Calculations on B₂HgN₈Si₈ (space group P3̄m1) with optPBE-vdW yield an enthalpy of formation of 1.10 eV per atom.

With GGA-PBEsol, we obtain for AuCl₇PbSn (space group P1) a bulk elastic modulus of 14 GPa.

With GGA-PBEsol, we obtain for Zr2CuAs4 (space group P-4m2) (+1.5% biaxial strain in the (001) plane, other dimensions held) (remark: without LO-TO splitting) a top zone-centre optical mode of 232 cm⁻¹.

Calculations on As₂BiH₃Sr₃Zn₃ (space group R3) (at 7.5 GPa) with mBEEF yield an average volume per atom of 17.8 Å3/atom.

With PET-OMAD-S (machine-learned potential), we obtain for GeYZn₂ (space group P4/mmm) (+2.4% biaxial strain in the (001) plane) an average volume per atom of 18.7 Å3/atom.

Calculations on Ba₂Br₂O₂Zn (space group C2/m) with HISS+SOC yield an average volume per atom of 24.9 Å3/atom.

With PET-OMAD-S (machine-learned potential), we obtain for K₂Mg₂O₇Si₂ (space group P3̄1m) (remark: without LO-TO splitting) a top zone-centre optical mode of 912 cm⁻¹.

With HSE, we obtain for Ge₃SSeSn₃Te₄ (space group Cm) a calculated energy gap of 0.46 eV.

With HSE, we obtain for Ba2SnGe (space group Amm2) (+2.25% biaxial strain in the (001) plane, other dimensions held) a calculated energy gap of 0.00 eV.

With GGA-PBEsol, we obtain for BaO₆SrZr₂ (space group R3) an enthalpy of formation of -3.30 eV per atom.

Calculations on Al₂GaIn₃P₆ (space group C2/m) with GGA-PBEsol yield an average distance d_avg from Al to the 6 nearest atoms of 2.532 angstrom and an average distance d_avg from Ga to the 6 nearest atoms of 2.559 angstrom.

Calculations on RuZr₃ (space group Immm) with r2SCAN+SOC yield a calculated energy gap of 0.00 eV.

Calculations on AuGaNSr (space group P4/nmm) with GGA-PBEsol yield an enthalpy of formation of -0.57 eV per atom.

Calculations on ordered Si₀.₇₅Ge₀.₂₅ (space group Fm3̄m) with GGA-PBEsol yield an enthalpy of formation of 0.41 eV per atom.

With HISS, we obtain for Pb2TiSe2S2 (space group Fmm2) a calculated minimum direct band gap of 2.276 eV and an orientationally averaged effective hole mass (harmonic average) of 0.323 m_e.

With rMS-RPBEl, we obtain for chalcopyrite magnesium germanium diphosphide an average volume per atom of 22.5 Å3/atom.

Calculations on Br₂Cl₂Cs₂InK (space group P2/m) with HLE16 yield a direction-averaged optical dielectric constant of 2.364 and an orientationally averaged refractive index in the long-wavelength limit of 1.537.

With GAM, we obtain for BiF₂Sr₂ (space group I4/mmm) (remark: without LO-TO splitting) a top zone-centre optical mode of 281 cm⁻¹.

Calculations on Br₆InLi₂Rb (space group R3̄) with GGA-PBEsol yield a C33 of 19.48 GPa, a C44 of 4.49 GPa, a highest Gamma-point phonon wavenumber of the calculated cell of 280.9 cm⁻¹, a Voigt-Reuss-Hill Poisson ratio ν_VRH of 0.276, an isotropic aggregate V_P of 2.509 km s⁻¹ and a v_t (polycrystal) of 1.396 km s⁻¹.

Calculations on RbMgSb (space group P4/nmm) with PET-OMat-S+D3(BJ) (machine-learned potential) yield an enthalpy of formation of -0.57 eV per atom.

With GGA-PBEsol, we obtain for BaNiBiO6 (space group P312) an average volume per atom of 15.1 Å3/atom.

Calculations on AlN₃Sc₂ (space group P3̄m1) with PET-MAD-S 1.6 (machine-learned potential) yield an average volume per atom of 10.3 Å3/atom.

With PET-OMAD-S (machine-learned potential), we obtain for Al3GaS4Te2 (space group Cm) a G_VRH of 20.48 GPa, a modulus of elasticity (Hill average) of 49.66 GPa, a highest Gamma-point phonon wavenumber of the calculated cell of 460.8 cm⁻¹, an alloy formation enthalpy from the I41md parent compounds Ga₂S₂Te and Al₂S₂Te of 0.029 meV/atom, a Voigt-Reuss-Hill Poisson ratio ν_VRH of 0.212 and an isotropic aggregate V_P of 3.972 km s⁻¹.

Calculations on ordered Sn₀.₁Ge₀.₃Si₀.₆ (space group I4̄m2) with GFN1-xTB (tight binding) (remark: without LO-TO splitting) yield a top zone-centre optical mode of 461 cm⁻¹.

Calculations on AgPtY₂ (space group P4/mmm) with PBEsol+SOC yield a N(E) within ~0.2 eV of E_F of 0.693 states/eV per atom and an average v_F of 5.272 10⁵ m/s.

Calculations on TaCoSi (space group Cmcm) with HSEsol+SOC yield a N(E) within ~0.2 eV of E_F of 0.358 states/eV per atom.

Calculations on IrNiCu2 (space group P4mm) with PET-OMat-S (machine-learned potential) yield a G_VRH of 79.65 GPa, a modulus of elasticity (Hill average) of 209.3 GPa, a C11 of 306.6 GPa, a C12 of 126.6 GPa, a C13 of 154.9 GPa and a C33 of 215.1 GPa.

Calculations on BGaP₂ (space group P4̄m2) (+1.2% biaxial strain in the (110) plane) with GGA-PBEsol yield a relative change in the (110) interplanar spacing of -0.943 %.

Calculations on Ca2AuNi2 (space group Immm) with r²SCAN yield an intrinsic resistivity at 300 K of 13.8 μΩ-cm.

With DFT-LDA, we obtain for As₄In₂SnZn (space group I4̄2m) an average volume per atom of 25.7 Å3/atom.

With AM05, we obtain for La5Cu (space group P4/mmm) an average volume per atom of 30.5 Å3/atom.

With rMGGAC, we obtain for Y2Tl2SSe3 (space group P3m1) an orientationally averaged effective hole mass (harmonic average) of 0.331 m_e.